Calculated properties

* Ni7 Si1 [Fm-3m]: DFT-PBEsol D(E) averaged from about 0.4 eV below to about 0.4 eV above EF 1.284 states/eV per atom, largest single-site spin moment (m_max) 0.498 μ_B
* Si2 Ta3 [P4/mbm], point defect As_Si, 1 out of 12: r2SCAN+rVV10 D(E) averaged from about 0.4 eV below to about 0.4 eV above EF 0.503 states/eV per atom
* Co1 Rh1 Sn1 Zn1 [F-43m], point defect Mn_Co, doped with 25% manganese: DFT-HSE06 D(E) averaged from about 0.4 eV below to about 0.4 eV above EF 0.259 states/eV per atom, spin polarization around the Fermi energy -4.18 %, largest single-site spin moment (m_max) 4.232 μ_B
* Sc1 Te2 [C2/m], point defect In_Sc, 1 out of 10: DFT-r2SCAN (remark: doubtful: the cells may differ in a second way, such as a distortion that only some of them made, so their differences needn't come from the stated change) D(E) averaged from about 0.4 eV below to about 0.4 eV above EF 0.169 states/eV per atom
* Fe1 Ni1 Zr4 [I422], point defect Co_Ni, 1 out of 4: HISS (remark: doubtful: the cell isn't fully relaxed) D(E) averaged from about 0.4 eV below to about 0.4 eV above EF 0.581 states/eV per atom
* Ta2AlC MAX phase [P63/mmc], Hg substituting for Al, 1 in 8: DFT-r2SCAN D(E) averaged from about 0.4 eV below to about 0.4 eV above EF 0.313 states/eV per atom
* Nb5WC3 [P3m1], Mo substituting for W, 1 in 4: DFT-r2SCAN D(E) averaged from about 0.4 eV below to about 0.4 eV above EF 0.395 states/eV per atom
* Cr1 Fe2 V1 [F-43m], point defect Ru_Fe (next to 4 Cr and 4 Fe), doped with 25% ruthenium: DFT-r2SCAN (remark: doubtful) D(E) averaged from about 0.4 eV below to about 0.4 eV above EF 0.766 states/eV per atom, spin polarization around the Fermi energy 20.89 %, total spin magnetic moment of the cell 7.304 μ_B, largest single-site spin moment (m_max) 2.680 μ_B